Calculated properties

Compound  Space group  System  Theory  Remark  Isotropic hyperfine interaction with the ²⁹Si nucleus [MHz]  b(²⁹Si) (A∥ = a + 2b) [MHz]
elemental silicon  -  Si–In defect pair (Siᵢ–In_Si), charge 0, spin 1/2, about Cs symmetry, nucleus: Si with 4 Si at 2.36 to 2.37 Å, 4.72 Å from the atom with the most spin  hybrid DFT (HSE06)  probably depends on the cell's size; the isotropic part lacks core polarization  -83.3  -1.94
beta-trisilicon tetranitride  -  substitutional Ta on the Si site (Ta_Si), charge 0, spin 1/2, about Cs symmetry, nucleus: Si with 4 N at 1.69 to 1.74 Å, 3.04 Å from the atom with the most spin, mean of 2 alike  hybrid DFT (HSE06)  the isotropic part lacks core polarization  -46.1  -2.80
4H-carborundum  -  substitutional Ga on the Si site (Ga_Si), 4H polytype, charge 0, spin 1/2, on the hexagonal site of Si, about C1 symmetry, nucleus: Si with 4 C at 1.85 to 1.89 Å, 1.85 Å from the atom with the most spin  DD-PBE0 on HSE06 geometries  the isotropic part lacks core polarization  12.7  0.25
alpha-quartz SiO2  P3221  B on Si's site next to a vacancy of O, charge 0, spin 1/2, about C1 symmetry, nucleus: Si with 3 O at 1.62 to 1.63 Å, with the most spin  hybrid DFT (HSE06)  the isotropic part lacks core polarization  -1167  -57.9